monoclinic ZrO2 in P2_1/c, Zr-site Rh, net spin 0 μB at charge -1 and 1 μB at charge -2 | r2SCAN + one-dimensional multiphonon theory with HSE06 coupling (remark: one charge is never the lowest (negative U); the carrier changes its orbital on the way; the host also self-traps holes; other routes probably dominate; such values missed their lab check badly, and real capture can be far faster) | direct non-radiative multiphonon capture cross-section for holes at 300 K, defect initially in charge state -2 3.4e-24 cm²